## amorphous indium-zinc oxide (1:3 In:Zn), O atom (bonded to 1 In and 3 Zn; 3.77 Å from the defect) at interstitial H (charge -1; as a hydroxyl; nearest metals In at 2.4 Å, In at 2.5 Å, Zn at 2.6 Å, Zn at 2.8 Å and In at 3.0 Å)
LAK on r²SCAN geometries results
remark: such values missed their lab check; a learned potential made the glass; it may ionize in a larger cell; metals trap two of the electrons, and in HSE06 such forms are almost never as stable as charge +1
quadrupole coupling C_Q of ¹⁷O: -3.60 MHz

## amorphous indium-gallium oxide (1:2 In:Ga), O atom (bonded to 1 In and 2 Ga at 1.81 to 2.08 Å), melt-quench model no. 8, without defects
HSE06 on r²SCAN geometries results
remark: such values missed their lab check; a learned potential made the glass
quadrupole coupling C_Q of ¹⁷O: 4.97 MHz

## amorphous In-Zn oxide (In:Zn = 1:2), O atom (bonded to 1 In and 3 Zn; 3.55 Å from the defect) at an O vacancy holding one H (charge -1; as H on metal; the missing O was bonded to 4 Zn; nearest metals Zn at 1.8 Å, Zn at 1.8 Å, Zn at 2.0 Å, Zn at 2.1 Å and Zn at 2.9 Å)
r2SCAN results
remark: such values missed their lab check; a learned potential made the glass; it may ionize in a larger cell; metals trap two of the electrons, and in HSE06 such forms are almost never as stable as charge +1
quadrupole coupling C_Q of ¹⁷O: -0.97 MHz
field-gradient asymmetry η: 0.86

## a-In–Ga–Zn–O with cation ratio In:Ga:Zn = 1:4:1, O atom (bonded to 3 Ga; 3.63 Å from the defect) at an O vacancy (charge 0; the missing O was bonded to 1 In, 1 Ga and 2 Zn; nearest metals Zn at 1.7 Å, In at 1.7 Å, Zn at 1.8 Å, Ga at 2.4 Å and Ga at 3.6 Å)
LAK on r²SCAN geometries results
remark: such values missed their lab check; a learned potential made the glass
quadrupole coupling C_Q of ¹⁷O: 5.98 MHz

## amorphous In-Ga-Zn oxide (In:Ga:Zn = 3:2:1), O atom (bonded to 2 In and 2 Ga; to 1 In and 2 Ga without the defect; 2.71 Å from the defect) at interstitial H (charge -1; as H on metal; nearest metals In at 1.8 Å, In at 1.9 Å, Ga at 2.9 Å, Ga at 3.0 Å and Ga at 3.1 Å)
HSE06 on r²SCAN geometries results
remark: such values missed their lab check; a learned potential made the glass; usually not the lowest form at this charge; includes a lasting rearrangement of the glass
quadrupole coupling C_Q of ¹⁷O: 2.29 MHz

## amorphous In-Ga oxide (In:Ga = 2:1), O atom (bonded to 2 In and 1 Ga; 3.80 Å from the defect) at interstitial H (charge -1; as H on metal; nearest metals In at 1.7 Å, Ga at 2.6 Å, In at 2.8 Å, In at 3.0 Å and In at 3.4 Å)
LAK on r²SCAN geometries results
remark: such values missed their lab check; a learned potential made the glass; usually not the lowest form at this charge; includes a lasting rearrangement of the glass
quadrupole coupling C_Q of ¹⁷O: 2.43 MHz

## amorphous gallium-zinc oxide (2:1 Ga:Zn), O atom (bonded to 2 Ga and 1 Zn; 2.54 Å from the defect) at interstitial H (charge -1; as a hydroxyl; nearest metals Zn at 2.4 Å, Ga at 2.4 Å, Ga at 2.4 Å, Zn at 2.5 Å and Ga at 2.6 Å)
LAK on r²SCAN geometries results
remark: such values missed their lab check; a learned potential made the glass; metals trap two of the electrons; includes a lasting rearrangement of the glass
quadrupole coupling C_Q of ¹⁷O: 3.68 MHz

## amorphous Ga-Zn oxide (Ga:Zn = 5:1), O atom (bonded to 3 Ga; 2.63 Å from the defect) at an O vacancy holding one H (charge +1; as H on metal; the missing O was bonded to 3 Ga; nearest metals Ga at 1.7 Å, Ga at 1.8 Å, Ga at 2.6 Å, Ga at 3.3 Å and Ga at 3.4 Å)
HSE06 on r²SCAN geometries results
remark: such values missed their lab check; a learned potential made the glass; includes a lasting rearrangement of the glass
quadrupole coupling C_Q of ¹⁷O: 5.80 MHz

## a-InGaZnO4, O atom (bonded to 2 In and 1 Zn; 3.57 Å from the defect) at interstitial H (charge +1; as a hydroxyl; nearest metals In at 2.5 Å, Zn at 2.5 Å, Zn at 2.5 Å, Ga at 2.8 Å and Zn at 3.1 Å)
r2SCAN results
remark: such values missed their lab check; a learned potential made the glass
quadrupole coupling C_Q of ¹⁷O: 4.60 MHz
field-gradient asymmetry η: 0.56

## amorphous gallium-zinc oxide (1:1 Ga:Zn), O atom (bonded to 1 Ga and 3 Zn; 3.14 Å from the defect) at an O vacancy with one H 2.2 Å away (charge -1; as H on metal; the missing O was bonded to 1 Ga and 3 Zn; the metals nearest to the vacant site are Zn at 1.5 Å, Zn at 1.9 Å, Zn at 2.1 Å, Ga at 2.3 Å and Ga at 3.4 Å)
r2SCAN results
remark: such values missed their lab check; a learned potential made the glass; the structure isn't a minimum in HSE06; metals trap two of the electrons; the sign means little, as η is near 1
quadrupole coupling C_Q of ¹⁷O: 2.62 MHz
field-gradient asymmetry η: 0.97

## amorphous indium-zinc oxide (1:5 In:Zn), O atom (bonded to 4 Zn; 2.81 Å from the defect) at interstitial H (charge -1; as a hydroxyl; nearest metals Zn at 2.3 Å, Zn at 2.3 Å, Zn at 2.5 Å, Zn at 2.5 Å and In at 2.6 Å)
LAK on r²SCAN geometries results
remark: such values missed their lab check; a learned potential made the glass; it may ionize in a larger cell; metals trap two of the electrons, and in HSE06 such forms are almost never as stable as charge +1
quadrupole coupling C_Q of ¹⁷O: -0.81 MHz

## amorphous indium-zinc oxide (1:1 In:Zn), O atom (bonded to 2 In and 2 Zn at 2.03 to 2.20 Å), melt-quench model no. 7, without defects
HSE06 on r²SCAN geometries results
remark: such values missed their lab check; a learned potential made the glass
quadrupole coupling C_Q of ¹⁷O: -2.85 MHz

## amorphous indium-zinc oxide (2:1 In:Zn), O atom (bonded to 4 In; 3.15 Å from the defect) at an O vacancy (charge +2; the missing O was bonded to 4 In and 1 Zn; nearest metals Zn at 2.3 Å, In at 2.4 Å, In at 2.4 Å, In at 2.5 Å and In at 2.8 Å)
r2SCAN results
remark: such values missed their lab check; a learned potential made the glass; includes a lasting rearrangement of the glass
quadrupole coupling C_Q of ¹⁷O: 2.54 MHz
field-gradient asymmetry η: 0.32

## amorphous indium-gallium oxide (1:5 In:Ga), O atom (bonded to 3 Ga at 1.86 to 1.96 Å) (the lower in coupling of 2 such), melt-quench model no. 7, without defects
r2SCAN results
remark: such values missed their lab check; a learned potential made the glass
quadrupole coupling C_Q of ¹⁷O: 5.02 MHz
field-gradient asymmetry η: 0.31

## a-In–Ga–Zn–O with cation ratio In:Ga:Zn = 5:1:6, O atom (bonded to 1 In and 3 Zn; 3.11 Å from the defect) at an O vacancy (charge +2; the missing O was bonded to 2 In and 2 Zn; nearest metals In at 2.2 Å, Zn at 2.5 Å, Zn at 2.5 Å, Zn at 2.9 Å and Zn at 3.2 Å)
HSE06 on r²SCAN geometries results
remark: such values missed their lab check; a learned potential made the glass; includes a lasting rearrangement of the glass; the sign means little, as η is near 1
quadrupole coupling C_Q of ¹⁷O: -1.91 MHz

## a-In–Ga–Zn–O with cation ratio In:Ga:Zn = 10:1:1, O atom (bonded to 4 In at 2.10 to 2.26 Å), melt-quench model no. 7, without defects
r2SCAN results
remark: such values missed their lab check; a learned potential made the glass
quadrupole coupling C_Q of ¹⁷O: -2.95 MHz
field-gradient asymmetry η: 0.81

## a-In–Ga–Zn–O with cation ratio In:Ga:Zn = 1:3:6, O atom (bonded to 1 Ga and 3 Zn; 3.94 Å from the defect) at interstitial H (charge -1; as H on metal; nearest metals Zn at 1.6 Å, Zn at 1.8 Å, Ga at 2.5 Å, Zn at 3.1 Å and Zn at 3.3 Å)
r2SCAN results
remark: such values missed their lab check; a learned potential made the glass; usually not the lowest form at this charge
quadrupole coupling C_Q of ¹⁷O: 2.78 MHz
field-gradient asymmetry η: 0.63

## amorphous gallium-zinc oxide (1:5 Ga:Zn), O atom (bonded to 1 Ga and 3 Zn at 1.84 to 2.14 Å) (the higher in coupling of 2 such), melt-quench model no. 3, without defects
HSE06 on r²SCAN geometries results
remark: such values missed their lab check; a learned potential made the glass
quadrupole coupling C_Q of ¹⁷O: 3.24 MHz

## a-In–Ga–Zn–O with cation ratio In:Ga:Zn = 1:1:4, O atom (bonded to 2 In and 2 Zn; 3.34 Å from the defect) at interstitial H (charge -1; as a hydroxyl; nearest metals Ga at 2.5 Å, Zn at 2.6 Å, Zn at 2.6 Å, Zn at 2.9 Å and Ga at 2.9 Å)
LAK on r²SCAN geometries results
remark: such values missed their lab check; a learned potential made the glass; it may ionize in a larger cell; metals trap two of the electrons, and in HSE06 such forms are almost never as stable as charge +1; the sign means little, as η is near 1
quadrupole coupling C_Q of ¹⁷O: 1.93 MHz

## amorphous indium-gallium oxide (1:1 In:Ga), O atom (bonded to 1 In and 2 Ga; 2.51 Å from the defect) at interstitial H (charge +1; as a hydroxyl; nearest metals In at 2.5 Å, Ga at 2.5 Å, Ga at 2.7 Å, Ga at 3.1 Å and Ga at 3.1 Å)
LAK on r²SCAN geometries results
remark: such values missed their lab check; a learned potential made the glass; includes a lasting rearrangement of the glass
quadrupole coupling C_Q of ¹⁷O: 3.78 MHz

## a-In–Ga–Zn–O with cation ratio In:Ga:Zn = 2:1:1, O atom (bonded to 3 In and 1 Ga; 2.63 Å from the defect) at an O vacancy holding one H (charge +1; as H on metal; the missing O was bonded to 3 In and 1 Zn; nearest metals In at 2.0 Å, Zn at 2.0 Å, In at 2.3 Å, In at 2.4 Å and Ga at 3.2 Å)
r2SCAN results
remark: such values missed their lab check; a learned potential made the glass
quadrupole coupling C_Q of ¹⁷O: -2.48 MHz
field-gradient asymmetry η: 0.78

## amorphous gallium-zinc oxide (1:2 Ga:Zn), O atom (bonded to 2 Ga and 1 Zn; 3.85 Å from the defect) at an O vacancy with one H 2.6 Å away (charge -1; as H on metal; the missing O was bonded to 4 Zn; the metals nearest to the vacant site are Zn at 1.5 Å, Zn at 1.6 Å, Zn at 1.8 Å, Zn at 2.1 Å and Zn at 3.5 Å)
LAK on r²SCAN geometries results
remark: such values missed their lab check; a learned potential made the glass; metals trap two of the electrons, and in HSE06 such forms are almost never as stable as charge +1
quadrupole coupling C_Q of ¹⁷O: 4.77 MHz

## amorphous In-Ga-Zn oxide (In:Ga:Zn = 1:2:1), O atom (bonded to 1 In, 1 Ga and 1 Zn; 2.73 Å from the defect) at an O vacancy holding one H (charge +1; as H on metal; the missing O was bonded to 2 Ga and 1 Zn; nearest metals Ga at 1.7 Å, Zn at 2.2 Å, Ga at 2.9 Å, Ga at 3.0 Å and Zn at 3.3 Å)
r2SCAN results
remark: such values missed their lab check; a learned potential made the glass; includes a lasting rearrangement of the glass
quadrupole coupling C_Q of ¹⁷O: 5.72 MHz
field-gradient asymmetry η: 0.26

## a-In–Ga–Zn–O with cation ratio In:Ga:Zn = 3:1:2, O atom (bonded to 2 In and 1 Ga; 2.56 Å from the defect) at an O vacancy (charge +2; the missing O was bonded to 4 In; nearest metals In at 2.3 Å, In at 2.4 Å, In at 2.5 Å, In at 2.6 Å and Ga at 3.5 Å)
HSE06 on r²SCAN geometries results
remark: such values missed their lab check; a learned potential made the glass
quadrupole coupling C_Q of ¹⁷O: 5.88 MHz

## a-In–Ga–Zn–O with cation ratio In:Ga:Zn = 4:1:1, O atom (bonded to 1 In, 1 Ga and 1 Zn; 2.65 Å from the defect) at an O vacancy holding one H (charge +1; as H on metal; the missing O was bonded to 2 In, 1 Ga and 1 Zn; nearest metals Ga at 1.6 Å, Zn at 2.1 Å, In at 2.4 Å, In at 2.5 Å and Ga at 3.2 Å)
LAK on r²SCAN geometries results
remark: such values missed their lab check; a learned potential made the glass
quadrupole coupling C_Q of ¹⁷O: 5.51 MHz

## a-In–Ga–Zn–O with cation ratio In:Ga:Zn = 2:1:3, O atom (bonded to 1 In and 2 Zn at 1.91 to 2.02 Å), melt-quench model no. 5, without defects
r2SCAN results
remark: such values missed their lab check; a learned potential made the glass
quadrupole coupling C_Q of ¹⁷O: 4.79 MHz
field-gradient asymmetry η: 0.40

## a-Ga2O3, O atom (of a hydroxyl; neighbours Ga at 1.83 Å (which has 4 O), Ga at 2.03 Å (6 O); H at 0.978 Å; 0.98 Å from the defect) at interstitial H (charge -1; as a hydroxyl; nearest metals Ga at 2.3 Å, Ga at 2.5 Å, Ga at 2.7 Å, Ga at 2.8 Å and Ga at 3.0 Å)
LAK on r²SCAN geometries results
remark: such values missed their lab check; a learned potential made the glass; metals trap two of the electrons; includes a lasting rearrangement of the glass
quadrupole coupling C_Q of ¹⁷O: 7.42 MHz
field-gradient asymmetry η: 0.68

## a-In–Ga–Zn–O with cation ratio In:Ga:Zn = 1:1:2, O atom (bonded to 1 In, 1 Ga and 1 Zn at 1.88 to 2.14 Å), melt-quench model no. 8, without defects
HSE06 on r²SCAN geometries results
remark: such values missed their lab check; a learned potential made the glass
quadrupole coupling C_Q of ¹⁷O: 3.63 MHz

## amorphous In-Zn oxide (In:Zn = 5:1), O atom (bonded to 3 In and 1 Zn; to 3 In without the defect; 3.03 Å from the defect) at an O vacancy holding one H (charge +1; as H on metal; the missing O was bonded to 4 In; nearest metals In at 2.0 Å, In at 2.4 Å, In at 2.5 Å, In at 2.7 Å and Zn at 3.1 Å)
LAK on r²SCAN geometries results
remark: such values missed their lab check; a learned potential made the glass
quadrupole coupling C_Q of ¹⁷O: -2.69 MHz

## a-In–Ga–Zn–O with cation ratio In:Ga:Zn = 2:3:1, O atom (bonded to 1 In and 3 Ga; to 1 In and 2 Ga without the defect; 3.58 Å from the defect) at an O vacancy holding one H (charge -1; as H on metal; the missing O was bonded to 1 In and 2 Ga; nearest metals In at 1.8 Å, Ga at 1.8 Å, Ga at 2.4 Å, Zn at 2.8 Å and In at 2.9 Å)
HSE06 on r²SCAN geometries results
remark: such values missed their lab check; a learned potential made the glass; metals trap two of the electrons, and in HSE06 such forms are almost never as stable as charge +1
quadrupole coupling C_Q of ¹⁷O: -2.80 MHz

## amorphous In-Ga-Zn oxide (In:Ga:Zn = 2:1:2), O atom (bonded to 2 In and 1 Ga; 3.55 Å from the defect) at interstitial H (charge +1; as a hydroxyl; nearest metals Ga at 2.5 Å, Ga at 2.5 Å, Zn at 2.6 Å, In at 2.7 Å and In at 2.7 Å)
HSE06 on r²SCAN geometries results
remark: such values missed their lab check; a learned potential made the glass; includes a lasting rearrangement of the glass
quadrupole coupling C_Q of ¹⁷O: 5.22 MHz

## a-In–Ga–Zn–O with cation ratio In:Ga:Zn = 3:1:1, O atom (bonded to 2 In and 2 Zn at 1.94 to 2.12 Å), melt-quench model no. 8, without defects
HSE06 on r²SCAN geometries results
remark: such values missed their lab check; a learned potential made the glass
quadrupole coupling C_Q of ¹⁷O: -2.34 MHz